Simulation summary

| formula | symmetry | case | functional | remark | valence band maximum below the vacuum level [eV] | experimental value |
|---|---|---|---|---|---|---|
| GaAs | - | (110) slab, slab thickness = 8.1 Å | PBE | - | 5.0 | ionisation energy = 5.4 eV (single crystal, (110) face, cleaved surface, photoelectric yield spectra) |
| PbSn$_4$Te$_5$ | I4/mmm | (110) slab, slab thickness = 9.7 Å | SCAN | - | 4.3 | - |
| 4H-Ge | P63/mmc | (10-10) surface, 3.5 Å film, hydrogen-capped | HSE06 | - | 5.2 | - |
| wurtzite-derived MgGeN$_2$ | - | (010) slab, slab thickness = 13.3 Å | PBE | - | 5.5 | - |
| AlN | - | (10$\bar{1}$0)-oriented slab, ca. 8 Å thick, outermost aluminum exchanged for indium | r2SCAN | - | 4.9 | - |
| 2H-CdI$_2$ | - | 2D form, 4 layers thick | PBE | - | 6.2 | - |
| MoSeTe | - | 2D form | rSCAN | doubtful | 5.0 | - |
| InGaAs$_2$ | P3m1 | (11$\bar{2}$0) slab, slab thickness = 6.2 Å | r2SCAN | - | 5.5 | - |
| SiO$_2$ | I$\bar{4}$ | (110) slab, slab thickness = 18.8 Å | HSE06@PBE | - | 9.5 | SiO2 (amorphous): ionisation energy = 9.4 eV |
| In$_3$Ga$_2$As$_4$Sb | Imm2 | (100) slab, slab thickness = 4.2 Å | PBE+D3(BJ) | - | 4.9 | - |
| SiPb | P63mc | (11-20) surface, 8.8 Å film | LDA | - | 4.8 | - |
| HfSiC$_2$ | - | (11$\bar{2}$0)-oriented slab, thickness ≈ 10 Å, indices referred to the ordered cell, V substituted for the outermost Hf | vdW-DF-cx | - | 4.3 | - |
| SnGeS$_2$Se$_2$ | Pm | 2D form, 3 layers thick | vdW-DF-C09 | doubtful | 5.8 | - |
| zinc blende BP | F$\bar{4}$3m | (110) slab, slab thickness = 9.6 Å | r²SCAN+D4 | - | 5.8 | - |
| CdHg$_2$SeTe$_2$ | P3m1 | (11$\bar{2}$0) slab, slab thickness = 6.9 Å | r²SCAN+rVV10 | - | 5.3 | - |
| 2H-CuGaO$_2$ | - | (11$\bar{2}$0) slab, slab thickness = 6.0 Å | PBE | - | 5.0 | - |